DFT results

* two-step (AB) thermal ALD of Rh on single-crystal Rh(111), A = Rh(CH2CHCH2)(CO)2, B = N2H4, doses: 10 Pa for 2 s then 100 Pa for 10 s, with 5 s purges: a mean-field microkinetic model on r²SCAN+rVV10//rev-vdW-DF2 (worse than guessing on published processes) (remark: this model missed its lab check; the model has no sink for the precursor's carbon, so any that stays limits growth; the slab's lower magnetic state isn't used; unlimited, CVD-like growth from an endless supply of gas, with solid C favoured) net Rh growth per cycle (300 °C) 10 atoms/nm², net Rh growth per cycle (400 °C) 220 atoms/nm²